{"compound": "PtCu2", "space_group": "P2_1/m", "system": "(010) facet, d_slab = 4.0 Å", "method": "GGA-PBEsol", "surface energy [J/m²]": 2.11}
{"compound": "MgZnO2", "space_group": "Cmmm", "system": "(100) surface, 11.8 Å film", "method": "GGA-PBE", "work function φ [eV]": 5.91}
{"compound": "TlBi2", "space_group": "P6/mmm", "system": "neutral Bi-on-Tl antisite, 36-atom cell, Bi-rich", "method": "PET-MAD-S 1.6 (machine-learned potential)", "formation energy [eV]": 0.64}
{"compound": "InGaO2", "system": "two-dimensional (2D) nanosheet", "method": "GGA-PBE", "remark": "doubtful", "VBM depth below vacuum [eV]": 7.31}
{"compound": "baddeleyite-type titania", "space_group": "P2_1/c", "system": "(001) facet, d_slab = 9.9 Å", "experiment": "TiO2 (rutile, P42/mnm): mean surface energy = 2.2 J/m² (calorimetry)", "method": "SevenNet-0 (machine-learned potential)", "remark": "doubtful: the cells may differ in a second way, such as a distortion that only some of them made, so their differences needn't come from the stated change", "surface energy [J/m²]": 0.61}
{"compound": "NiS (nickel monosulfide)", "space_group": "Fm-3m", "system": "(001) facet, d_slab = 9.3 Å", "method": "GGA-PBE", "remark": "doubtful: it includes the strain energy of another functional's geometry", "surface energy [J/m²]": 0.28}
{"compound": "Mg3ZnO4", "space_group": "R-3m", "system": "(11-20) surface, 6.0 Å film", "method": "GGA-PBE", "E_vac − E_CBM [eV]": 3.44}
{"compound": "Mg6S2Se3Te", "space_group": "P3m1", "system": "chlorine atom occupying a selenium lattice site (site 1 of 3), 1/12 substitution", "method": "r²SCAN+rVV10", "remark": "doubtful: the moment doesn't fit the electron count, so bands are partly filled on this k-mesh", "total magnetization of the cell [μ_B]": 0.556, "maximum site-projected spin moment [μ_B]": 0.018}
{"compound": "WN (tungsten mononitride)", "space_group": "P3m1", "system": "neutral vacant tungsten site, 36-site supercell", "method": "r²SCAN", "average outward displacement of the defect's nearest neighbors [Å]": 0.066, "largest displacement magnitude among host-lattice atoms [Å]": 0.304}
{"compound": "InGaAlSbAs2", "space_group": "Pm", "method": "GGA-PBEsol", "V/N [Å³ per atom]": 26.5}
{"compound": "WMoTe4", "space_group": "Pm", "system": "two-dimensional (2D) nanosheet, number of layers: 1", "method": "PET-OMat-S (machine-learned potential)", "remark": "doubtful: it includes the strain energy of another functional's geometry", "enthalpy of formation [eV/atom]": -0.18}
{"compound": "Ba2FeNiF8", "space_group": "Cm", "method": "GGA-PBEsol", "maximum site-projected spin moment [μ_B]": 3.762}
{"compound": "HfO2 (hafnium dioxide)", "system": "(100)-oriented film, ~10 Å thick, outermost O replaced by Se", "method": "GGA-PBE", "average nearest-neighbour interatomic distance [Å]": 2.130, "distance between the outermost atomic planes [Å]": 11.29, "nearest-neighbor distance between a substituted site and the rest of the film [Å]": 2.538}
{"compound": "NaLiNb2Br12", "space_group": "Pc", "system": "sheet, 2 layers", "method": "MACE-MPA-0+D3(BJ) (machine-learned potential)", "energy of cleavage [J/m²]": 0.30}
{"compound": "NbTiGe2", "space_group": "Cmmm", "system": "(010) facet, d_slab = 9.5 Å", "method": "GGA-PBEsol", "density of electronic states g(E) within roughly 0.2 eV on either side of the Fermi level [states/eV per atom]": 0.700}
{"compound": "PtSn4", "space_group": "Ccce", "system": "(110) facet, d_slab = 11.2 Å", "method": "GGA-PBEsol", "surface energy [J/m²]": 0.76}